- A15 Zr3Au (space group Pm-3n), Cu substituting for Au, 1 in 8: DFT (PBEsol) density of states within about 0.4 eV of the Fermi energy 1.050 states/eV per atom
- ZrSb (space group Cmcm, no. 63): DFT (PBEsol) density of states within about 0.4 eV of the Fermi energy 0.641 states/eV per atom
- Sc$_{2}$HfRu$_{3}$ (space group P$\bar{3}$m1, no. 164), Ru-site Ni (next to 1 Hf and 7 Sc), 1 out of 18: r2SCAN+rVV10 density of states within about 0.4 eV of the Fermi energy 0.536 states/eV per atom
- TiCu$_{2}$Al (space group P2/m, no. 10): SCAN+rVV10 density of states within about 0.4 eV of the Fermi energy 0.784 states/eV per atom
- Sc$_{4}$SSe$_{5}$ (space group C2/m, no. 12), neutral Sc monovacancy (next to 1 S and 5 Se), 30-atom simulation cell: DFT-LDA density of states within about 0.4 eV of the Fermi energy 0.156 states/eV per atom
- Pt$_{5}$SnSb (space group P4/mmm, no. 123): r2SCAN meta-GGA density of states within about 0.4 eV of the Fermi energy 0.358 states/eV per atom
- TaRhAl$_{2}$ (space group P4/mmm, no. 123), Ta-site Ti, 1 out of 8: HSE06 hybrid DFT density of states within about 0.4 eV of the Fermi energy 0.239 states/eV per atom
- Hf4Co7Ge6 (space group Im-3m), Zr substituting for Hf, 1 in 8: r2SCAN+SOC density of states within about 0.4 eV of the Fermi energy 0.491 states/eV per atom
- Pt6Ge3Si (space group C2/m), neutral Pt vacancy (next to 3 Ge, 4 Pt and 2 Si), 30-atom cell: r2SCAN meta-GGA density of states within about 0.4 eV of the Fermi energy 0.335 states/eV per atom
- Zr$_{3}$TiGe$_{2}$ (space group Fmm2, no. 42): r2SCAN meta-GGA density of states within about 0.4 eV of the Fermi energy 0.573 states/eV per atom, energy of mixing ΔE$_{mix}$ (reference states: Zr$_{2}$Ge and Ti$_{2}$Ge, both in space group I4/mcm) 32.44 meV per atom
- CrMn$_{2}$C (space group Cmcm, no. 63), neutral Mn monovacancy, 24-atom simulation cell: revTPSS density of states within about 0.4 eV of the Fermi energy 0.982 states/eV per atom
- BaSr$_{2}$Ga$_{2}$Al$_{3}$ (space group P6$_{3}$/mmc, no. 194), Ga-site Hg, 1 out of 8: optB88-vdW density of states within about 0.4 eV of the Fermi energy 0.453 states/eV per atom
- KTlAu$_{2}$Te$_{2}$ (space group P$\bar{3}$m1, no. 164), neutral K interstitial, 24-atom simulation cell: optB88-vdW density of states within about 0.4 eV of the Fermi energy 0.169 states/eV per atom
- TaWN$_{2}$ (space group Cmc2$_{1}$, no. 36): TM density of states within about 0.4 eV of the Fermi energy 0.408 states/eV per atom
- ZrTa3C4 (space group I4/mmm), neutral C vacancy (next to 4 Ta and 2 Zr), 32-atom cell: DFT (PBEsol) density of states within about 0.4 eV of the Fermi energy 0.314 states/eV per atom
- Ca$_{3}$Ru$_{4}$Ge$_{4}$ (space group I$\bar{4}$3m, no. 217): BEEF-vdW density of states within about 0.4 eV of the Fermi energy 0.533 states/eV per atom
- W$_{3}$MoO$_{8}$ (space group Cm, no. 8): MS-PBEl density of states within about 0.4 eV of the Fermi energy 0.196 states/eV per atom
- A15 V3Ir (space group Pm-3n), Pb substituting for Ir, 12.5% Pb: DFT (PBEsol) density of states within about 0.4 eV of the Fermi energy 0.916 states/eV per atom
- NiCuAl2 (space group Cm), neutral Ni-on-Al antisite (next to 9 Al and 3 Ni), 36-atom cell: HSE03 density of states within about 0.4 eV of the Fermi energy 0.399 states/eV per atom
- Al$_{3}$C (space group R$\bar{3}$m, no. 166): HSEsol density of states within about 0.4 eV of the Fermi energy 0.213 states/eV per atom
- Ti4P3 (space group I-43d), neutral P vacancy, 28-atom cell: DFT (PBEsol) density of states within about 0.4 eV of the Fermi energy 0.634 states/eV per atom
- CsKMgPb (space group Pm, no. 6), Pb-site Ga, 1 out of 12: DFT (PBEsol) density of states within about 0.4 eV of the Fermi energy 0.509 states/eV per atom
- AuAg$_{2}$Sn (space group I$\bar{4}$m2, no. 119), Au-site Pd, 1 out of 8: HSE12s density of states within about 0.4 eV of the Fermi energy 0.200 states/eV per atom
- RhNi$_{3}$Ge$_{4}$ (space group Pm, no. 6), neutral Ni monovacancy (site 1 of 3), 32-atom simulation cell: rev-vdW-DF2 density of states within about 0.4 eV of the Fermi energy 0.356 states/eV per atom
- Fe3CoPtNi (space group Amm2): AM05 density of states within about 0.4 eV of the Fermi energy 1.115 states/eV per atom, spin polarisation in the vicinity of the Fermi level -22.21 %, largest local magnetic moment (spin contribution) 2.608 Bohr magnetons
- Mo$_{2}$V$_{2}$S$_{5}$Te$_{3}$ (space group Cm, no. 8), Te-site Se (site 3 of 3), 1 out of 6: BEEF-vdW density of states within about 0.4 eV of the Fermi energy 0.565 states/eV per atom
- V$_{12}$CuGe$_{3}$ (space group Pmmm, no. 47), neutral vanadium monovacancy (site 5 of 5), 32-atom simulation cell: DFT (PBEsol) density of states within about 0.4 eV of the Fermi energy 1.212 states/eV per atom
- Mg$_{2}$PtAg$_{3}$O$_{6}$ (space group C2/m, no. 12): HSE06 hybrid DFT density of states within about 0.4 eV of the Fermi energy 0.323 states/eV per atom
- Pt$_{4}$S$_{6}$SeTe (space group P3m1, no. 156), neutral Pt monovacancy (site 2 of 4), 36-atom simulation cell: DFT-LDA density of states within about 0.4 eV of the Fermi energy 0.325 states/eV per atom
- MgY$_{2}$Al (space group P4/mmm, no. 123), Al-site Ga, 1 out of 8: r2SCAN+SOC density of states within about 0.4 eV of the Fermi energy 0.657 states/eV per atom
- Ba$_{4}$CuAu$_{2}$Zn (space group Cm, no. 8): r2SCAN meta-GGA density of states within about 0.4 eV of the Fermi energy 0.754 states/eV per atom, energy of mixing ΔE$_{mix}$ (reference states: Ba$_{4}$Au$_{3}$Zn and Ba$_{4}$Cu$_{3}$Zn, both in space group Pmm2) 1.432 meV per atom
- CaPt$_{2}$B$_{2}$C (space group I4/mmm, no. 139), neutral antisite Pt on the B sublattice, 30-atom simulation cell: SOGGA density of states within about 0.4 eV of the Fermi energy 0.258 states/eV per atom